DFT results

## RuW3Ni2Cu2Al8 [Fmmm]
PET-OMat-S (machine-learned potential) results
remark: doubtful: the cell and its end members may not have kept one structure
enthalpy of mixing ΔH_mix from the Pmmm end members Ru₂NiCuAl₄ and W₂NiCuAl₄: 53.60 meV atom⁻¹